Calculated properties

Formula  Symmetry  Case  Functional  Remark  Result
aqueous cleavage of the Si-Si bond of Si(SiH3)(CH3)(OH)-SiH3 (a cluster model of silicon with carbon) by HF2⁻  -  associative attack at 1 molar etchant, with 3 more water molecules included explicitly  r2SCAN-D4/SMD//B3LYP-D4  this method missed its lab check  Δ‡G at 25 °C (greatest increase from the reactants or any preceding local minimum) 66.4 kJ/mol; lg(k/s⁻¹) per bond from Eyring theory at 25 °C and c(etchant) = 1 mol/L 1.2
alpha-quartz SiO2  P3_221  nitrogen–boron complex (N(O)–B(Si)), charge 0, spin 1, about C1 symmetry, nucleus: Si with 3 O at 1.59 to 1.60 Å and 1 N at 1.78 Å, 1.78 Å from the atom with the most spin  HSE06  the ground state is unsure; HSE06, which gave the structure, may spread the hole too far; the isotropic part lacks core polarization  isotropic hyperfine interaction with the ²⁹Si nucleus 25.5 MHz; anisotropic ²⁹Si hyperfine constant b (A∥ = a + 2b) -0.80 MHz
the reaction Mo((CH3)3CN)2Cl2(g) + CH3CH(CH3)OH(g) → Mo(s) + 2 CH3C(CH2)CH3(g) + CH3C(CH3)O(g) + H2(g) + N2(g) + 2 HCl(g)  -  -  ωB97M-V with measured sublimation enthalpies  this method missed its lab check  ΔH_rxn(298 K) 1.41 eV
orthorhombic Rb2Zn5Sb4  Cmcm  structure optimized with r2SCAN, axes chosen so that c > a > b  PBEsol  without dispersion, so weakly bound layers or chains may lie too far apart; its Fermi surface is small, so slight doping could change this greatly; it has a gap, or nearly one, in some functional, so may be no metal  Sharvin conductance per unit area through the (111) plane 0.0341 ×10¹⁵ S/m²
CH3C(CH3)CH3 adsorbed on the N termination of epsilon-TaN(10-11)  -  -  optB88-vdW//rev-vdW-DF2  the same calculation in rev-vdW-DF2 missed its lab check  ΔE_form (ref. CH4(g) and H2(g)) 1.55 eV
cubic BAs  F-43m  (110) APB with an in-plane rigid-body translation  LDA on r2SCAN geometries  not checked against measurements  fault energy per unit area 1569 mJ/m²
hexagonal SiC  P6_3mc  4H, (11-22)[-1-123] shear, all other stress components relaxed  r²SCAN  not checked against measurements  engineering shear strain at peak shear stress 33.2 %
O-site N dopant in amorphous InGaZnO (In/Ga/Zn = 3/2/1)  -  on the oxygen site formerly bound to gallium at 1.87 Å, zinc at 2.04 and 2.09 Å and indium at 2.10 Å  DD-PBE0  a learned potential made the glass; not checked against measurements, and a related check on crystals missed; a single hole may be bound too weakly; one site in one model  trap depth Ec − Et (-/0) 1.56 eV; acceptor ionization energy (-/0) 1.83 eV
β-Si3N4  P6_3/m  hydrogen–vacancy complex (H(i)–Va(N)), charge +1, spin 1/2, on the N site with 3 Si at a mean 1.73 Å, about Cs symmetry, nucleus: Si with 3 N at 1.69 to 1.71 Å, 3.1 Å from the atom with the most spin  DD-PBE0 on HSE06 geometries  this charge is never the stable one; the isotropic part lacks core polarization  isotropic hyperfine interaction with the ²⁹Si nucleus -214 MHz; anisotropic ²⁹Si hyperfine constant b (A∥ = a + 2b) -19.5 MHz
freestanding (100)-oriented tetragonal HfO2 (P42/nmc) thin film with a thickness of 8 cation layers  -  orientation referred to a 3.6 Å × 3.6 Å × 5.2 Å cell, in-plane strain εxx = εyy = -3%, uncovered faces  r2SCAN on r2SCAN+rVV10 geometries  not checked against measurements  total energy of the uncleaved crystal at matching strain relative to that of undeformed monoclinic bulk (space group P21/c) 227.7 meV per cation
free pair of neutral sodium and yttrium atoms  -  lowest potential curve found, separated-atom asymptote set to zero  scalar-relativistic LDA  not checked against measurements  interaction energy ΔE_int at 0.5 Å 889.8 eV; interaction energy ΔE_int at 0.6 Å 508.0 eV; interaction energy ΔE_int at 0.7 Å 295.9 eV; interaction energy ΔE_int at 0.8 Å 182.0 eV; interaction energy ΔE_int at 0.9 Å 118.5 eV; interaction energy ΔE_int at 1 Å 80.54 eV
freestanding Hf0.5Zr0.5O2 membrane with (111) faces and 5 cation layers, derived from the polar oIII polymorph (Pca2_1)  -  polar c axis, alternating Hf and Zr planes, under +3% biaxial strain, clean surfaces  r2SCAN+rVV10  not checked against measurements  average cation Bader charge in cation layer 1 (counted from the positive polar surface) 2.63 e; average cation Bader charge in cation layer 2 (counted from the positive polar surface) 2.67 e; average cation Bader charge in cation layer 3 (counted from the positive polar surface) 2.67 e; average cation Bader charge in cation layer 4 (counted from the positive polar surface) 2.68 e; average cation Bader charge in cation layer 5 (counted from the positive polar surface) 2.64 e
oxygen vacancy near the GeO2/Ge(001) interface  -  0.6 Å into the amorphous GeO2 from interface 1, total charge 0, reaction: Ge-Ge + H2O → Ge-OH + H-Ge  HISS  one path at one site in one model; an end point may not be fully relaxed; may include a change elsewhere in the stack; not checked against measurements  formation energy of the initial state from the neutral site and gas-phase H2O 0.22 eV; TS energy referenced to the separated reactants, neutral site and gas-phase H2O 0.72 eV; energy change from the isolated neutral site and gaseous H2O to the final state -0.45 eV
adsorbate-free Ir (111) facet  -  N atom (bonded to N and C, and to Ir of the surface) of intact adsorbed benzotriazole, θ = 0.98 nm⁻²  PBEsol ΔSCF on r2SCAN+rVV10 geometries  not checked against measurements  core-level N 1s binding-energy shift (relative to N bonded to N and C in gaseous benzotriazole, after adding the adsorbate-free surface's work function) -0.72 eV
antipolar orthorhombic (Pbca) Hf0.5Zr0.5O2 with Ge on 6.25% of the cation sites  -  clamped to the polar phase's (111) plane at -3% biaxial strain, in its own lowest orientation, one quasi-random Hf15Zr15Ge2O64 cell  r²SCAN  not checked against measurements  min(apc, bpc, cpc) 4.969 angstrom; middle pseudocubic lattice parameter 5.016 angstrom; longest pseudocubic lattice constant 5.194 angstrom
gas-phase reaction Zr(CH3O)(MeCp)2(CH3) → Zr(HCHO)(MeCp)2 + CH4  -  -  RPBE//PBE0-D3(BJ)  the same calculation in ωB97M-V missed its lab check on main-group barriers  Eyring activation enthalpy at 298 K (single step) 127.2 kJ/mol
interstitial O in amorphous In-Zn-O with an In/Zn atomic ratio of 1/1  -  site forming a peroxide O–O dimer in charge state 0, first O bound to In (2.16 Å) and In (2.16 Å), second to Zn (2.01 Å) and In (2.23 Å)  HSE06  a learned potential made the glass; not checked against measurements, and a related check on crystals missed; a single hole may be bound too weakly; one site in one model  U_eff -1.27 eV
gas-phase reaction ZnMe(nPr) → ZnMe + nPr  -  -  a collision-limit estimate on ωB97M-V//PBE0-D3(BJ)  not checked against measurements  upper bound on log10(k∞/s⁻¹) at 200 °C -13.0; upper bound on log10(k∞/s⁻¹) at 300 °C -7.5; upper bound on log10(k∞/s⁻¹) at 400 °C -3.6
monoclinic InGaZnO4  P2/m  hydrogen–vacancy complex (H(i)–Va(Ga)), cation-ordered structure, total magnetic moment 0 μB for q = 0 and 1 μB for q = -1, metastable configuration at q = 0  HISS + one-dimensional multiphonon theory with HSE06 coupling  one charge is never the lowest (negative U); a lower electronic state was found; one charge would lose its carrier to a band; the carrier changes its orbital on the way; other routes probably dominate; such values missed their lab check badly, and real capture can be far faster  σp (direct multiphonon, 300 K, q = -1) 3.4e-24 cm²
star-C4 adsorbed on Ru/Si-terminated CsCl-type RuSi(110)  -  star-C4: three bare carbon atoms around a fourth  RPBE//rev-vdW-DF2  the same calculation in rev-vdW-DF2 missed its lab check  ΔE_form (ref. CH4(g) and H2(g)) 9.91 eV
Ge (Fd-3m) substitutionally doped with 1.4×10²¹ cm⁻³ B (3.12 at.%)  -  periodic array of neutral dopants, at the undoped r2SCAN lattice, conduction band edge taken at L  r²SCAN  not checked against measurements  SOC correction to EV − EF in a rigid-band model of the pristine host at equal hole density 0.092 eV
OCHC(O)O* on Cu(111)  -  -  RPBE//rev-vdW-DF2  the same calculation in rev-vdW-DF2 missed its lab check  formation energy w.r.t. H2O(g) + CH4(g) + H2(g) 4.93 eV
gas-phase electron-impact dissociative ionization FeCl(CO)3 + e⁻ → CO⁺ + FeCl(CO)2 + 2e⁻  -  -  B2GP-PLYP-D3(BJ)//ωB97X-D3(BJ)  not checked against measurements; a ground state's spin is unsure; spin-contaminated  thermochemical onset at 0 K 15.48 eV
amorphous In-Ga oxide (In:Ga = 1:2)  -  In atom (neighbours O at 2.08, 2.17, 2.18, 2.25, 2.27 and 2.36 Å; nearest metal Ga at 3.17 Å), defect-free, quenched sample 1  r2SCAN ΔSCF  not checked against measurements; a learned potential made the glass  In 3d BE shift vs. mean In BE of the defect-free film 0.30 eV
free pair of neutral scandium and rhenium atoms  -  lowest potential curve found, separated-atom asymptote set to zero  scalar-relativistic CCSD(T)  not checked against measurements; lacks spin-orbit coupling, which matters here  interaction energy ΔE_int at 1.6 Å 4.263 eV; interaction energy ΔE_int at 2 Å -0.785 eV
SrTiO3 (perovskite, 8 f.u. cell, 4 Ba in place of Sr)  -  one quasi-random cell, (001) film at 0% biaxial strain, space group Cc, pseudocubic axes a ≤ b  LDA  the same calculation in PBEsol on the r2SCAN+rVV10 structure missed its lab check; for one orientation of the dopants  optical dielectric constant along the a axis 6.36; ε∞ (E ∥ b) 6.36; ε^∞_cc 6.36
MgAl2O4 spinel  Fd-3m  boron dopant on a magnesium site (B(Mg))  HSE06  -  minimum B–O interatomic distance in charge state +1 1.41 angstrom; off-centre displacement of the B atom at charge +1 0.60 angstrom; minimum B–O interatomic distance in charge state 0 1.53 angstrom; off-centre displacement of the B atom at charge 0 0.92 angstrom; minimum B–O interatomic distance in charge state -1 1.50 angstrom; off-centre displacement of the B atom at charge -1 1.14 angstrom
amorphous TiO2 with 4.1 OH/nm²  -  reaction O-H* + MoO2(acac)2 → O-MoO(OH)(acac)2* (MoO2(acac)2 = bis(acetylacetonato)dioxomolybdenum), 1.46 nm² of surface per supercell  r2SCAN+rVV10  one patch of a glass that a learned potential made  H–O separation at the saddle point for the bond that forms 1.21 angstrom; Mo–O separation at the saddle point for the bond that forms 2.20 angstrom; dTS(O–H) of the bond cleaved in the reaction 1.20 angstrom; TS imaginary frequency (lower bound) 1271 cm-1
amorphous Al2O3 with 7.2 OH per nm²  -  reaction triazole* → triazole at a full inhibitor layer of 1,2,4-triazole (bound by triazole + OH* → C2H2N3* + H2O; 2.7 per nm²), 1.11 nm² cell  transition-state theory on ωB97M-V//r2SCAN+rVV10  r2SCAN+rVV10 missed its lab check on layers' densities and losses; one patch of a glass that a learned potential made; the saddle may be that of another motion; the slab has a lower form  log10 of the site-normalised net rate (s⁻¹) at 150 °C, parallel reactions not considered -3.2; log10 of the site-normalised net rate (s⁻¹) at 250 °C, parallel reactions not considered 0.9; log10 of the site-normalised net rate (s⁻¹) at 350 °C, parallel reactions not considered 3.6; log10 of the site-normalised net rate (s⁻¹) at 450 °C, parallel reactions not considered 5.6
aqueous species TiO(H3SiO4)(OH)2⁻  -  tetrahedral, singlet, ligand bound by 1 O, protonated at O ×3; ligand, in any protonation state: silicate  B3LYP-D4/C-PCM with 12 explicit outer waters  -  mean titanium–ligand oxygen bond length 1.899 angstrom; mean Ti–oxo bond distance 1.684 angstrom; mean Ti–O(hydroxo) distance 1.877 angstrom; H-bond count with outer waters (solute as donor) 5; number of hydrogen bonds accepted from outer-sphere water molecules 8
formation of CH2C(C)CH2* and H* from CH3C(C)CH2* on the Mo/N-terminated β-Mo2N(001) slab  -  -  RPBE//rev-vdW-DF2  -  energy barrier for the surface reaction from the adsorbed initial state 0.47 eV
O2 on 2×1-reconstructed Si0.5Ge0.5(100) with both atoms of each dimer capped by one H  -  intact molecule, surface coverage 0.82 nm^-2  r2SCAN+rVV10  one random arrangement of the alloy; at best metastable, as a reacted form is lower in r2SCAN+rVV10; a bond of the surface opens  surface deformation energy 3.72 eV; E_def(adsorbate) 1.91 eV; ΔE_int of the deformed adsorbate and slab -5.83 eV; non-local van der Waals contribution to the adsorption energy -0.15 eV; zero-point energy change upon adsorption (ΔZPE) 0.06 eV; highest harmonic wavenumber of the adsorbate 781 cm-1